Computed values

Q: What does PBEsol on r²SCAN geometries give for the model's 5 N atoms bonded to five Ta and one Hf in the electrode in a stack of TaN(001)/amorphous HfO2/TaN(001) with an excess of 4.8 O atoms nm⁻² (remark: atoms' shifts narrowly missed their lab check; one small model of the interface; the stack has a lower, rebuilt form)?
A: The mean initial-state N 1s binding energy shift relative to the electrode-interior average is -0.26 eV, the minimum initial-state contribution to the N 1s binding-energy shift, measured from the mean line inside the electrode is -0.36 eV and the maximum initial-state ΔEB(N 1s) relative to the mean EB inside the electrode is -0.13 eV.

Q: What does PBEsol on HSE06 geometries give for the model's 4 N atoms bonded to two Si, one Ga and one H in the amorphous Si3N4 in a stack of GaN capped with Si3N4 on its polar surfaces (remark: atoms' shifts narrowly missed their lab check; one small model of the interface; includes this model's interface dipole)?
A: The site-averaged N 1s XPS binding energy shift from the mean peak position inside the GaN (initial-state approximation) is 0.51 eV, the min. initial-state N 1s CLS (vs. GaN interior average) is -0.12 eV and the top of the range of initial-state N 1s core-level shifts referenced to the average line inside the GaN is 0.95 eV.